DFT results

r2SCAN meta-GGA gives BaRuI₆ (No. 2) a calculated min. direct gap of 0.55 eV.
r2SCAN meta-GGA gives MgRu₂Te₅ (No. 14) (no spin) a calculated min. direct gap of 1.03 eV.
Experimentally, NiFe2O4 (spinel, Fd-3m) has a density of 5.38 g/cm³ (298 K). HSE06 hybrid DFT gives NiFe₂O₄ (No. 12) a calculated min. direct gap of 2.52 eV and a ρ of 5.41 g/cc.
HSE06 hybrid DFT predicts that Cd₄Zn₉Mn₂Ge₃S₁₈ (No. 156) has a calculated min. direct gap of 1.67 eV.
HSE06 hybrid DFT predicts that Ti₂VO₅ (No. 9) has a calculated min. direct gap of 1.33 eV, a ρ of 4.46 g/cc and a ΔE vs. competing phases of 39 meV per atom.
r²SCAN+U gives Mn3PdF8 (R-3) a calculated min. direct gap of 1.47 eV.
In experiments on AlF3 (R-3c), the band gap is 11.0 eV (approximate value). r2SCAN meta-GGA gives α-AlF3 (R-3c) a calculated min. direct gap of 9.08 eV.
r²SCAN+rVV10 gives PdIn2SiSe6 (P-1) a calculated min. direct gap of 0.86 eV.
r2SCAN meta-GGA predicts that NaReSiO6 (P-1) has a calculated min. direct gap of 4.57 eV.
HSE06 hybrid DFT gives K2CoO3 (Cmcm) a calculated min. direct gap of 2.37 eV.
HSE06 hybrid DFT gives Sr₂Al₂TiO₇ (No. 113) a calculated min. direct gap of 5.50 eV.
HSE06 hybrid DFT predicts that Li5AsO (C2/m) has a calculated min. direct gap of 2.49 eV and a calculated SOC-corrected band gap of 2.10 eV.
r²SCAN+U predicts that Ni₂Al₆O₁₁ (No. 1) has a calculated min. direct gap of 3.58 eV.
HSE06 hybrid DFT predicts that Cu3In2O6 (C2/m) has a calculated min. direct gap of 2.92 eV, a ρ of 6.42 g/cc and a ΔE vs. competing phases of 82 meV per atom.
r²SCAN+U gives Si₅O₆ (No. 115) a calculated min. direct gap of 5.07 eV.
r2SCAN meta-GGA predicts that SrLaAlO₄ (No. 107) (no spin) has a calculated min. direct gap of 3.73 eV.